* YInGa₂N₄ (space group Pmmm, No. 47): PET-MAD-S 1.6 (machine-learned potential) volume 12 Å³/atom
* Pt3Se4Te2 (space group C2/m), at 1.5 GPa: PBE+rVV10L (remark: doubtful) density of states within about 0.2 eV of the Fermi level 0.310 states/eV per atom